* Ga4Al2P5As in Pmm2: PBEsol lattice constant a 3.879 Å, lattice constant b 3.880 Å, lattice constant c 16.44 Å, density 3.775 g/cm³, mean distance to the nearest neighbour 2.370 Å
* In₂GaAl₃P₆ in P4̄m2: PBEsol lattice constant a 3.956 Å, lattice constant c 16.80 Å, density 3.575 g/cm³, mean distance to the nearest neighbour 2.400 Å, shortest distance from Ga to its first shell of neighbours 2.385 Å, longest distance from Ga to its first shell of neighbours 2.385 Å
* Fe₃Co₄Ni₅ in P2/m: MACE-MPA-0 (machine-learned potential) (remark: without LO-TO splitting) highest zone-center phonon 252 cm⁻¹
* ZrSSe in P6₃mc: r2SCAN (remark: doubtful) density of states within about 0.2 eV of the Fermi level 0.084 states/eV per atom
* Ba₂CaTi₃O₉ in Amm2, -1.5% (001) biaxial strain: PBE (remark: doubtful) hole mass (harmonic mean over directions) 1.367 m_e
* SrHf₃O₆ in R32: PBEsol (remark: doubtful: the gap is so narrow that the bands may be crossed or inverted) computed band gap 0.09 eV
* Ba₃SrNb₂O₉ in P3̄m1, uniaxially strained by -1% along [0001]: PET-MAD-S 1.6 (machine-learned potential) energy relative to the unstrained cell 0.342 meV/atom, uniaxial stress, positive in tension -0.694 GPa
* Ga₂AlP₃ in P3m1: PET-MAD-S 1.6+D3(BJ) (machine-learned potential) formation energy -0.59 eV per atom